DFT results

[r2SCAN] triclinic Bi6FeNb3O18 [P1]: lowest optical vibration at Γ in either order = 37 cm⁻¹, spin-phonon shift at Γ = 1 cm⁻¹